LDA run on CsAlTe2 (C2/c) finished: direction-averaged hole mass mh (harmonic mean) = 0.697 m₀
r2SCAN+rVV10 run on CsRb2InBr4 (P2/m) (remark: doubtful) finished: direction-averaged hole mass mh (harmonic mean) = 2.372 m₀
r2SCAN+D3(BJ)-ATM run on ordered Mg0.25Cd0.25Zn0.5Se0.5S0.5 (C2) finished: direction-averaged hole mass mh (harmonic mean) = 0.422 m₀, ΔE_mix vs. I-42m MgCdZn2Se4 and I-42m MgCdZn2S4 = 4.040 meV per atom
r2SCAN run on SrCa2Mg6N6 (P-31m) finished: direction-averaged hole mass mh (harmonic mean) = 0.572 m₀, frequency of the highest optical mode at Γ in the computed cell = 551.8 cm-1, ΔE_mix vs. P-3m1 SrMg2N2 and P-3m1 CaMg2N2 = 9.283 meV per atom
TM run on TlHSe (I4mm) finished: direction-averaged hole mass mh (harmonic mean) = 0.418 m₀
HSE06 run on ordered Zn0.5Hg0.5S0.25Se0.5Te0.25 (Pmm2) (remark: doubtful) finished: direction-averaged hole mass mh (harmonic mean) = 0.175 m₀
LDA run on AgAuCuVTe4 (P222) finished: direction-averaged hole mass mh (harmonic mean) = 0.345 m₀
HSE06+D3(BJ) run on Hg3GeS4 (P1) (remark: doubtful) finished: direction-averaged hole mass mh (harmonic mean) = 1.448 m₀